| Compound | System | Method | Result |
|---|---|---|---|
| neutral Sr atom interacting with a neutral Te atom in vacuum | different orbitals for different spins, lowest state found | scalar-relativistic r2SCAN | ⟨S²⟩(R = 1.3 Å) 2.00; ⟨S²⟩(R = 1.4 Å) 2.00; ⟨S²⟩(R = 1.5 Å) 0.00; ⟨S²⟩(R = 1.6 Å) 0.06; ⟨S²⟩(R = 1.8 Å) 0.13; ⟨S²⟩(R = 2 Å) 0.00 |
| neutral Mn atom interacting with a neutral Xe atom in vacuum | different orbitals for different spins, lowest state found | scalar-relativistic r2SCAN | ⟨S²⟩(R = 1.3 Å) 3.76; ⟨S²⟩(R = 1.4 Å) 3.76; ⟨S²⟩(R = 1.5 Å) 3.76; ⟨S²⟩(R = 1.6 Å) 3.77; ⟨S²⟩(R = 1.8 Å) 8.77; ⟨S²⟩(R = 2 Å) 8.79 |
| an isolated pair of neutral H and Mg atoms | lowest electronic state found, spin-unrestricted | scalar-relativistic r2SCAN | ⟨S²⟩(R = 1.2 Å) 0.75; ⟨S²⟩(R = 1.3 Å) 0.75; ⟨S²⟩(R = 1.4 Å) 0.75 |
| neutral Nb atom interacting with a neutral Tl atom in vacuum | different orbitals for different spins, lowest state found | scalar-relativistic r2SCAN | ⟨S²⟩(R = 2.4 Å) 12.01; ⟨S²⟩(R = 2.6 Å) 12.01 |
| single gas-phase pair of neutral H atoms | different orbitals for different spins, lowest state found | scalar-relativistic r2SCAN | ⟨S²⟩(R = 0.05 Å) 0.00; ⟨S²⟩(R = 0.07 Å) 0.00; ⟨S²⟩(R = 0.1 Å) 0.00; ⟨S²⟩(R = 0.125 Å) 0.00; ⟨S²⟩(R = 0.15 Å) 0.00; ⟨S²⟩(R = 0.2 Å) 0.00 |
| neutral P atom interacting with a neutral As atom in vacuum | different orbitals for different spins, lowest state found | scalar-relativistic r2SCAN | ⟨S²⟩(R = 0.2 Å) 2.00; ⟨S²⟩(R = 0.25 Å) 6.01; ⟨S²⟩(R = 0.3 Å) 2.01; ⟨S²⟩(R = 0.35 Å) 2.01; ⟨S²⟩(R = 0.4 Å) 2.01; ⟨S²⟩(R = 0.45 Å) 2.01 |
| neutral Sc atom interacting with a neutral Rb atom in vacuum | different orbitals for different spins, lowest state found | scalar-relativistic r2SCAN | ⟨S²⟩(R = 2 Å) 2.02; ⟨S²⟩(R = 2.2 Å) 2.03; ⟨S²⟩(R = 2.4 Å) 2.06; ⟨S²⟩(R = 2.6 Å) 2.11; ⟨S²⟩(R = 2.8 Å) 2.14; ⟨S²⟩(R = 3 Å) 2.17 |
| an isolated pair of neutral Ne and Mn atoms | lowest electronic state found, spin-unrestricted | scalar-relativistic r2SCAN | ⟨S²⟩(R = 1.5 Å) 8.81; ⟨S²⟩(R = 1.6 Å) 8.80; ⟨S²⟩(R = 1.8 Å) 8.80; ⟨S²⟩(R = 2 Å) 8.79; ⟨S²⟩(R = 2.2 Å) 8.78; ⟨S²⟩(R = 2.4 Å) 8.78 |